Simulation summary

| Formula | Symmetry | System | Method | Result |
|---|---|---|---|---|
| BiSb3S6 | - | atomically thin sheet | PET-MAD-S 1.6 (machine-learned potential) | largest normal-mode wavenumber at the simulation cell's Brillouin-zone center 347.8 cm⁻¹; E_mix (reference: Sb2S3 and Bi2S3 sheets of the same type) 0.366 meV/atom |
| Hf2Pd | Fm-3m, no. 225 | - | r2SCAN+D3(BJ) | density of states within about 0.4 eV of the Fermi energy 1.209 states/eV per atom |
| HfZr3C3N | Amm2 | - | PET-MAD-S 1.6 (machine-learned potential) | E_f -1.35 eV atom⁻¹ |
| TiCoNiAl | P4mm | (110) surface, 8.3 Å film | PBEsol | electron work function 4.43 eV |
| Sc2LuN3(010) surface | Immm, no. 71 | 6.9 Å film | PBE | surface energy σ 1.16 J m-2 |
| Zr3Hf | P-6m2, no. 187 | - | SevenNet-0 (machine-learned potential) | lowest optical-branch frequency at the BZ center (negative for an imaginary mode) 40.23 cm⁻¹ |
| TiSi(010) surface | Cmmm, no. 65 | 6.2 Å film | PBE+rVV10L | electron work function 3.69 eV |
| TiTaSi2 | P-6m2 | (11-20) surface, 8.7 Å film | PET-OMAD-S (machine-learned potential) | surface energy σ 1.94 J m-2 |